SiO₂(101) (α-cristobalite, single SiOH: 4.9 nm⁻²), C atom (in C10H26HfN3; bonded to 3 H and C; one of 5 alike) of the adsorbed product of the step O-Hf(NEt2)3* → O-Hf(NHEt)(NEt2)2* + CH2=CH2 (earlier: Hf(NEt2)4 binds at O-H and loses NEt2 as HNEt2), adsorbed at an areal density of 0.61/nm²
functional: r²SCAN on r²SCAN+rVV10 geometries
remark: the product may have lower forms
ground-state QTAIM charge of C: -0.03 e
Bader charge on core-ionised C, counting the hole's positive charge: -1.14 e
ΔN_Bader of the adsorbate (core-hole state minus ground state, overestimates charge transfer): 0.07
max–min spread in initial-state C 1s chemical shifts among like atoms: 0.43 eV

bare Ru(0001), C atom (in C4H11OSi; bonded to 3 H and C) of reacted SiMe3(OEt) (split into C4H11OSi (on Ru) and CH3 (on Ru)), coverage 0.99 per nm²
functional: r²SCAN on r²SCAN+rVV10 geometries
remark: other products may be lower; the hole is probably overscreened in this small cell; a charge-transfer final state, so the main line may lie higher
Bader charge on core-ionised C, counting the hole's positive charge: -1.10 e
ΔN_Bader of the adsorbate (core-hole state minus ground state, overestimates charge transfer): 0.53